Ba₃Sr₄(101) slab [I4/mmm, no. 139], 9.5 Å thick film / DFT (PBEsol) / electronic DOS in a window of about ±0.2 eV centered on the Fermi energy: 1.547 states/eV per atom
MnAu3 [P63/mmc], (0001) surface, 7.0 Å film / optPBE-vdW (remark: not the ground state; doubtful) / electronic DOS in a window of about ±0.2 eV centered on the Fermi energy: 0.457 states/eV per atom / spin polarization P close to the Fermi level: -32.93 %
K₂CeCuAgS₄ [Cm, no. 8] / DFT (PBEsol) / formation energy per atom: -1.16 eV atom⁻¹
scandium sesquisulfide [R3̄c, no. 167] / HSE06 hybrid DFT / formation energy per atom: -2.14 eV atom⁻¹ [measured: Sc2S3 (Fddd): formation enthalpy -1171.5 kJ/mol (298 K)]
Cd₃Zn₃Se₂Te₄ [P3m1, no. 156], Mn_Zn defect (site 2 of 3), 1 out of 9 / DFT (PBEsol) / cell spin magnetic moment: 5 μ_B / highest spin magnetic moment among all atomic sites: 4.222 μ_B
Ti₄SnN₂O(112̄0) slab [P6̄m2, no. 187], 7.6 Å thick film / DFT (PBEsol) / γ_surf: 2.00 J m-2
Ba₄AgIn [P4/mmm, no. 123] / r2SCAN+SOC / electronic DOS in a window of about ±0.4 eV centered on the Fermi energy: 1.001 states/eV per atom
potassium lanthanum sulfide(112̄0) slab [R3̄m, no. 166], 10.6 Å thick film / HSE06 hybrid DFT / calculated E_g (direct): 3.080 eV
ordered Ga₀.₅Al₀.₅Sb(110) slab [I4̄2d, no. 122], 8.7 Å thick film / HISS+SOC / ionization energy: 5.22 eV
SrAu₂SnSe₂S₂ [C2, no. 5] / r2SCANh (remark: doubtful: it includes the strain energy of another functional's geometry) / alloy formation enthalpy from the I222 parent compounds SrAu₂SnSe₄ and SrAu₂SnS₄: -1.241 meV per atom
LaYAsSb(112̄0) slab [R3m, no. 160], 10.8 Å thick film / vdW-DF-cx / work function Φ: 3.80 eV
NiAl₂ [C2/m, no. 12] / r2SCAN meta-GGA / cell volume per atom: 13.2 Å3/atom